Calculated properties

HSE06 on r2SCAN geometries run on a-InGaZnO4, In atom (bonded to 4 O; 3.70 Å from the defect) at an O vacancy holding one H (charge +1; as H on metal; the missing O was bonded to 2 In and 1 Ga; nearest metals Ga at 1.9 Å, In at 2.1 Å, In at 2.7 Å, In at 3.5 Å and In at 3.6 Å) (remark: such values missed their lab check, which had only other elements; a learned potential made the glass) finished: ¹¹⁵In quadrupole coupling C_Q (eQV_zz/h) = -150 MHz